We ran ωB97X-D3(BJ) on gaseous Mo(CO)4(PH3) (name: tetracarbonyl(phosphine)molybdenum) and found that its shortest Mo-C distance (center to ligand) is 1.927 Å, its longest Mo-C distance (center to ligand) is 2.047 Å, its Mo-P distance is 2.455 Å, its smallest C-Mo-C angle is 88 degrees, its largest C-Mo-C angle is 177 degrees and its smallest C-Mo-P angle is 90 degrees.

When gaseous MoCp2Br⁻ (singlet, anion of: bromobis(cyclopentadienyl)molybdenum) is calculated with ωB97X-D3(BJ), the shortest Mo-C distance (center to ligand) is 2.210 Å, the longest Mo-C distance (center to ligand) is 2.304 Å, the Mo-Br distance is 2.686 Å, the Br-Mo-Cp angle is 107 degrees and the Cp-Mo-Cp angle is 146 degrees.

When gaseous Mo(cod) (name: (1,5-cyclooctadiene)molybdenum) is calculated with ωB97X-D3(BJ), the shortest Mo-C distance (center to ligand) is 2.087 Å and the longest Mo-C distance (center to ligand) is 2.096 Å.

We ran ωB97X-D3(BJ) on gaseous Mo(allyl)(CO)2⁻ (singlet, anion of: (allyl)dicarbonylmolybdenum) and found that its shortest Mo-C distance (center to ligand) is 1.866 Å, its longest Mo-C distance (center to ligand) is 2.294 Å, its C-Mo-C angle is 83 degrees, its smallest C-Mo-allyl angle is 103 degrees and its largest C-Mo-allyl angle is 126 degrees.

We ran ωB97X-D3(BJ) on gaseous Mo(CO)3(CNMe)⁺ (doublet, cation of: tricarbonyl(methyl isocyanide)molybdenum) and found that its shortest Mo-C distance (center to ligand) is 1.967 Å, its longest Mo-C distance (center to ligand) is 2.180 Å, its smallest C-Mo-C angle is 82 degrees and its largest C-Mo-C angle is 176 degrees.

We ran ωB97X-D3(BJ) on gaseous Mo(CO)4(SMe2) (name: tetracarbonyl(dimethyl sulfide)molybdenum) and found that its shortest Mo-C distance (center to ligand) is 1.919 Å, its longest Mo-C distance (center to ligand) is 2.042 Å, its Mo-S distance is 2.494 Å, its smallest C-Mo-C angle is 87 degrees, its largest C-Mo-C angle is 174 degrees and its smallest C-Mo-S angle is 92 degrees.

We ran ωB97X-D3(BJ) on gaseous Mo(CO)5(PMe3) (name: pentacarbonyl(trimethylphosphine)molybdenum) and found that its shortest Mo-C distance (center to ligand) is 2.023 Å, its longest Mo-C distance (center to ligand) is 2.043 Å, its Mo-P distance is 2.461 Å, its smallest C-Mo-C angle is 90 degrees, its largest C-Mo-C angle is 178 degrees and its smallest C-Mo-P angle is 87 degrees.

We ran ωB97X-D3(BJ) on gaseous MoCpH(CO)3⁺ (doublet, cation of: tricarbonyl(cyclopentadienyl)hydridomolybdenum) and found that its shortest Mo-C distance (center to ligand) is 2.073 Å, its longest Mo-C distance (center to ligand) is 2.327 Å, its Mo-H distance (center to ligand) is 1.697 Å, its smallest C-Mo-C angle is 88 degrees, its largest C-Mo-C angle is 121 degrees and its smallest C-Mo-Cp angle is 116 degrees.

We ran ωB97X-D3(BJ) on gaseous MoCp(CO)2 (name: dicarbonyl(cyclopentadienyl)molybdenum) and found that its shortest Mo-C distance (center to ligand) is 1.963 Å, its longest Mo-C distance (center to ligand) is 2.365 Å, its C-Mo-C angle is 81 degrees and its C-Mo-Cp angle is 122 degrees.

We ran ωB97X-D3(BJ) on gaseous Mo(C6H6)(CO)2⁺ (doublet, cation of: (benzene)dicarbonylmolybdenum) and found that its shortest Mo-C distance (center to ligand) is 2.070 Å, its longest Mo-C distance (center to ligand) is 2.332 Å, its C-Mo-C angle is 99 degrees and its C-Mo-C6H6 angle is 127 degrees.

When gaseous Mo(iPrCp)H⁺ (quartet, cation of: hydrido(isopropylcyclopentadienyl)molybdenum) is calculated with ωB97X-D3(BJ) (remark: a ground state's spin is unsure), the shortest Mo-C distance (center to ligand) is 2.225 Å, the longest Mo-C distance (center to ligand) is 2.351 Å, the Mo-H distance (center to ligand) is 1.724 Å and the H-Mo-iPrCp angle is 123 degrees.

We ran ωB97X-D3(BJ) on gaseous MoCpH2⁺ (triplet, rearranged, cation of: (cyclopentadienyl)dihydridomolybdenum) and found that its shortest Mo-C distance is 2.237 Å and its shortest Mo-H distance is 1.835 Å.

We ran ωB97X-D3(BJ) on gaseous Mo(allyl)(CO)⁻ (triplet, anion of: (allyl)(carbonyl)molybdenum) (remark: a ground state's spin is unsure) and found that its shortest Mo-C distance (center to ligand) is 1.859 Å, its longest Mo-C distance (center to ligand) is 2.193 Å and its C-Mo-allyl angle is 90 degrees.

We ran ωB97X-D3(BJ) on gaseous MoCpCl⁻ (doublet, anion of: chloro(cyclopentadienyl)molybdenum) and found that its shortest Mo-C distance (center to ligand) is 2.165 Å, its longest Mo-C distance (center to ligand) is 2.309 Å, its Mo-Cl distance is 2.351 Å and its Cl-Mo-Cp angle is 176 degrees.

We ran PBE0-D3(BJ) on gaseous MoHCp(CO)3 and found that its shortest Mo-C distance (centre to ligand) is 1.968 Å, its longest Mo-C distance (centre to ligand) is 2.378 Å, its Mo-H distance (centre to ligand) is 1.70 Å, its intrinsic atomic orbital charge on the central Mo is 0.47 e and its Bader charge on the central Mo is 1.33 e.

When gaseous MoMe6⁺ (doublet, in loosely held pieces, cation of: hexamethylmolybdenum) is calculated with ωB97X-D3(BJ), the shortest Mo-C distance is 2.013 Å.